DFT results

Within r2SCAN, Ta3Ir2PdGaAlIn [Pm] is found to have an average nearest-neighbor distance around Al (CN = 12) of 2.841 Å and an average nearest-neighbor distance around In (CN = 12) of 2.902 Å. Within PBEsol, Mn2Ni10AlGa3 [Amm2] is found to have an average nearest-neighbor distance around Al (CN = 12) of 2.520 Å. Within r2SCAN, ordered Ti5Al0.5Ga0.5 [C2/m, No. 12] is found to have an average nearest-neighbor distance around Al (CN = 12) of 2.865 Å and an average nearest-neighbor distance around Ga (CN = 12) of 2.860 Å. Ag7AuAlGeSb [Cm, No. 8] was studied in r2SCAN, where its average nearest-neighbor distance around Al (CN = 12) equals 2.881 Å and its average nearest-neighbor distance around Ge (CN = 12) equals 2.906 Å.